First-principles data

At the DFT-r2SCAN level, GeO2/Ge(001) interface with a nearby oxygen vacancy (1.9 Å into the amorphous GeO2 from interface 1, total charge +1, reaction: Ge-H-Ge → Ge-Ge + H on a nearby anion) (remark: one path at one site in one model; the products have a lower arrangement; not checked against measurements) shows a reverse activation energy of 2.34 eV and an energy of reaction (final minus initial state) of -0.76 eV.

At the HSE06-D3(BJ)//r2SCAN+rVV10 level, the etch step (*Si)CH3 + *Si-H → *Si-*Si + CH4(g) (CH4 leaving, with a neighbour's H; once the site has reacted with 2 H2) on 4H-SiC(000-1), with one H on each top C atom (0.98 nm² cell) (remark: r2SCAN+rVV10 missed its lab check on barriers; may include the relief of strain in an etched pit; on the hexagonally stacked one of this polytype's two terraces; other bonds change too) shows a backward barrier from the surface-bound products of 2.35 eV.